BiCuO₂ in No. 11 by r²SCAN+D4 → atomic volume 15.8 A^3/atom
Nb₄TcSb in No. 156 by DFT-r2SCAN → ω_log (r2SCAN) 14.0 meV, intrinsic London penetration depth calculated with r²SCAN 79 nm, clean-limit coherence length (r2SCAN) 138 nm, spread of SC gap Δ(k) over the FS, r2SCAN 39 %, r2SCAN product λ⟨ω²⟩ of EPC constant and mean square phonon frequency 177 meV²
K₄NaNb₃O₁₀ in No. 8 by at 0 K, r²SCAN → largest clamped electro-optic coefficient 14.89 pm/V, largest n³r at constant strain 88.8 pm/V, best-direction ratio of clamped n³r to the dielectric constant along the field 3.44 pm/V
Cs2SnO3 in Cmcm by DFT-r2SCAN → atomic volume 21.4 A^3/atom
InNbF₆ in No. 148 by DFT-r2SCAN → calculated smallest direct gap 3.15 eV
BaIn6Sb2 in P4/mmm by DFT-r2SCAN → density ρ 6.59 g cm⁻³, E_hull (compound itself excluded from the hull) 126 meV/atom, crystal binding energy relative to isolated atoms 2.66 eV atom⁻¹, density of states at the Fermi level 0.44 per eV per atom
maldonite (Au₂Bi) by linear response in PBEsol → λ_ep 0.49
Mo₄PdP₅ in No. 194 by DFT-r2SCAN → atomic volume 14.7 A^3/atom
BiSbTe in No. 156 by r²SCAN+rVV10 → Q_LSP (−ε′/ε″) at 250 nm 1.03
RbNa₂BN₂ in No. 139 by DFT-r2SCAN → atomic volume 15.7 A^3/atom
ThTiO₄ in No. 88 by r²SCAN+rVV10 → density ρ 7.33 g cm⁻³, E_hull (compound itself excluded from the hull) 21 meV/atom, crystal binding energy relative to isolated atoms 7.57 eV atom⁻¹
La3InB in Pm-3m by DFT-r2SCAN → atomic volume 30.6 A^3/atom
Lu₂ZrF₁₀ in No. 4 by DFT-r2SCAN → atomic volume 16.1 A^3/atom
Cs₂TlBi in No. 225 by DFT-r2SCAN → electronic dielectric constant 27.16
Mg₄Cd₂In₂Te in No. 164 by DFT-r2SCAN → formation energy from the elements -0.04 eV atom⁻¹
Li3C in C2/m by DFT-r2SCAN → magnetic moment 0.00 Bohr magnetons per atom
CaHgPb₆ in No. 225 by DFT-r2SCAN → magnetic moment 0.00 Bohr magnetons per atom
LiAcSb₂Te in No. 129 by r²SCAN+rVV10, from the optical spectrum → ω_p,intra 5.13 eV
Li₃PdHF₂ in No. 160 by DFT-r2SCAN → magnetic moment 0.00 Bohr magnetons per atom
Ba₂CuSbF₂ in No. 194 by DFT-r2SCAN → formation energy from the elements -2.47 eV atom⁻¹
MoPoTe in No. 62 by HSE06 with spin-orbit coupling → E_g,dir − E_g (HSE06+SOC) 0.00 eV, E_g(HSE06) − E_g(HSE06+SOC) 0.21 eV
LiCaMg in Imma, wavelength: 350, thickness: 10 by DFT-PBEsol → b* component in CIE L*a*b* color space 16, CIELAB chroma 16, solar-weighted absorptance of a planar surface 19 %, T_vis (daylight, 10 nm thick film) 64 %, width of the photon-energy interval showing hyperbolic behaviour 0.00 eV, difference in %R between polarizations (λ = 350 nm) 6 points
ZrI (zirconium(I) iodide) in No. 129 by r²SCAN+rVV10 → atomic volume 31.0 A^3/atom
SrMgH₂F₂ in No. 36 by DFT-HSE06 → calculated smallest direct gap 4.89 eV